Compound & Space group & Theory & Remark & net spin moment [μB per atom] & observed \\
\hline
L10 GaMn & P4/mmm, #123 & r2SCAN & - & 0.0 & - \\
rubidium strontium fluoride & R3c, #161 & r2SCAN+rVV10 & - & 0.0 & - \\
Sr3SnS4 & Pmmm & r2SCAN & - & 0.0 & - \\
Gd3RuO7 & Cmc21 & HSE06 & - & 0.0 & - \\
Fe$_{2}$Gd & Fd$\bar{3}$m, #227 & PBEsol & - & 1.4 & saturation moment per atom = 1.2 μB (C15 Laves (MgCu2 type)) \\
O$_{4}$TiV$_{2}$ & C2/m, #12 & r2SCAN+U & - & 0.0 & - \\
inverse perovskite lithium barium fluoride & - & r2SCAN & - & 0.0 & - \\
BrI$_{2}$Si & C2/m, #12 & r2SCAN+rVV10 & - & 0.0 & - \\
A15 niobium-germanium & Pm$\bar{3}$n, #223 & r2SCAN & the magnetic order is undecided & 0.1 & - \\
Mg3Hg & P63/mmc & r2SCAN & - & 0.0 & - \\
LiO$_{2}$Ta & P6$_{3}$/mmc, #194 & r2SCAN & - & 0.0 & - \\
Ca$_{5}$O$_{12}$V$_{3}$ & Pnma, #62 & r2SCAN & the magnetic order is undecided & 0.1 & - \\